First-principles data

Task: estimate the r2SCAN+rVV10 result for C26H34Ag2N10O6 (P-1).
Answer: hole effective mass along a direction 3° from [1−10] 27 m_0

Task: estimate the r2SCAN+U result for Y4NiCr3O12 (P-1).
Answer: valence-band hole effective mass at an angle of 4° to the reciprocal axis c* 2.3 m_0, hole effective mass at 11° from the b axis 5.2 m_0 and valence-band hole effective mass at an angle of 10° to the reciprocal axis a* 16 m_0

Task: estimate the r²SCAN result for tetragonal Ac1 Cr2 Na1 O8 (No. 119).
Answer: basal-plane hole effective mass 4.6 m_0 and hole mass parallel to the c-axis 9.5 m_0

Task: estimate the r2SCAN+rVV10 result for orthorhombic Cs1 Cu1 Nd2 S4 (No. 63).
Answer: a-axis hole mass mh,a 1.2 m_0, hole mass parallel to the c-axis 4.2 m_0 and m*h,b 11 m_0

Q: What does r²SCAN give for tetragonal O25 Ta9 V1 (No. 82)?
A: The basal-plane hole effective mass is 7.4 m_0 and the hole mass parallel to the c-axis is 5.5 m_0.

Q: What does r²SCAN give for monoclinic Al1 Bi1 Ge1 O5 (No. 15)?
A: The m*h,b is 0.78 m_0, the valence-band hole effective mass at an angle of 14° to the reciprocal axis a* is 1.1 m_0 and the hole mass 14° off the c-axis is 5.0 m_0.

Q: What does r2SCAN+rVV10 give for rhombohedral Ag1 Br6 V1 (No. 148)?
A: The basal-plane hole effective mass is 1.5 m_0 and the hole mass parallel to the c-axis is 1.5 m_0.

Task: estimate the r2SCAN+rVV10 result for LiCd2GaSe4 (I-4).
Answer: basal-plane hole effective mass 0.87 m_0 and hole mass parallel to the c-axis 0.84 m_0

Q: What does r2SCAN+rVV10 give for triclinic Ba1 F1 Sb1 Se2 (No. 2)?
A: The mh* along [110] is 1.7 m_0, the mh* along [1−10] is 2.4 m_0 and the effective mass of holes along c* is 19 m_0.

Task: estimate the r2SCAN+U+rVV10 result for monoclinic Cl6 Mn1 Sc1 (No. 5).
Answer: hole effective mass along a direction 11° from [101] 1.2 m_0, m*h,b 2.5 m_0 and hole effective mass along a direction 11° from [10−1] 24 m_0

Q: What does r2SCAN+rVV10 give for C6H8Cl4N4Pd (P21/c)?
A: The effective mass of holes at 3° to the a-axis is 3.7 m_0, the valence-band hole effective mass at an angle of 3° to the reciprocal axis c* is 38 m_0 and the m*h,b is 39 m_0.

Task: estimate the r2SCAN+U result for orthorhombic Cr1 Mg14 O16 Zn1 (No. 47).
Answer: hole mass parallel to the c-axis 1.4 m_0 and a-axis hole mass mh,a 1.5 m_0